First-principles data

r2SCAN meta-GGA run on hexagonal LaPdSi (space group P6̄m2, No. 187) finished: a = 4.240 angstrom, unit-cell edge length c = 4.345 angstrom, volumetric mass density = 6.712 g/cc, ⟨dNN⟩ = 2.723 angstrom, shortest La nearest-neighbour distance = 3.273 angstrom, maximum first-shell La–neighbour separation r_max = 3.273 angstrom
r2SCAN meta-GGA run on rhombohedral lanthanum orthoferrite, at 2.5 GPa finished: a = 5.583 angstrom, unit-cell edge length c = 13.36 angstrom, volumetric mass density = 6.709 g/cc, ⟨dNN⟩ = 2.078 angstrom, shortest Fe nearest-neighbour distance = 1.998 angstrom, maximum first-shell Fe–neighbour separation r_max = 1.998 angstrom [measured: LaFeO3 (orthorhombic perovskite, Pbnm setting, Pnma) at ambient pressure: density = 6.656 g/cm³ (X-ray density)]